We ran r2SCAN on r2SCAN+rVV10 geometries on Y on the Hf sublattice paired with a missing O atom at the 180° ferroelectric domain wall on (100) in polar orthorhombic (Pca2₁) HfO2 (tetragonal pattern inverted, polar layers in register, defect in charge state +1 at (0, 0, 0) and (-0.25, -0.25, -0.25) (non-polar parent cell), 3-fold O site, wall coverage 1 per 51 Å², O-crossing path for wall motion through the cation plane) (remark: not checked against measurements) and found that its ΔE‡ for motion of the undefected domain wall, same area of wall is 0.090 eV. We ran r2SCAN on r2SCAN+rVV10 geometries on Gd on the Hf sublattice paired with a missing O atom at the 180° ferroelectric domain wall on (100) in polar orthorhombic (Pca2₁) HfO2 (tetragonal pattern inverted, polar layers in register, defect in charge state +1 at (0, 0, 0) and (0.25, -0.25, 0.25) (non-polar parent cell), 3-fold O site, wall coverage 1 per 51 Å², O-crossing path for wall motion through the cation plane) (remark: not checked against measurements) and found that its ΔE‡ for motion of the undefected domain wall, same area of wall is 0.090 eV. We ran HSE06 on r2SCAN+rVV10 geometries on Y on the Zn site at the 180° domain boundary on the (21-30) plane in wurtzite ZnO (IDB* inversion domain boundary, kinks every 2½ unit cells, wall step by motion of these kinks, defect charge +1, 1 defect per 89 Å² of wall) (remark: not checked against measurements) and found that its ΔE‡ for motion of the undefected domain wall, same area of wall is 0.486 eV. When Zn on the Ga site at the 180° domain boundary on the (21-30) plane in wurtzite GaN (IDB* inversion domain boundary, kinks every 2½ unit cells, wall step by motion of these kinks, defect charge -1, 1 defect per 87 Å² of wall) is calculated with PBEsol on r2SCAN+rVV10 geometries (remark: not checked against measurements), the ΔE‡ for motion of the undefected domain wall, same area of wall is 1.095 eV. We ran r2SCAN+rVV10 on Mg_Hf at the 180° domain wall on (010) in polar orthorhombic HfO2 (space group Pca2_1) (tetragonal motif maintained across the boundary, polar layers not offset, defect with charge -2 at (0, 0, 0) in the paraelectric parent cell, 53 Å² of boundary per defect, boundary motion via O ions shifting inside their own cation tetrahedra) (remark: not checked against measurements) and found that its ΔE‡ for motion of the undefected domain wall, same area of wall is 0.264 eV. When the O_i defect at the (100)-oriented 180° wall in ferroelectric orthorhombic (Pca2₁) HfO2 (reversed tetragonal distortion with in-register polar layers, q = -2, site (0, 0, 0.5) of the nonpolar parent cell, 51 Å² of wall per defect, wall motion via oxygen crossing the cation plane) is calculated with PBEsol on r2SCAN+rVV10 geometries (remark: not checked against measurements), the ΔE‡ for motion of the undefected domain wall, same area of wall is 0.103 eV.